[r2SCAN meta-GGA] Ba3CaSn2O6 in P-3m1: magnetic moment per atom = 0.00 μ_B/atom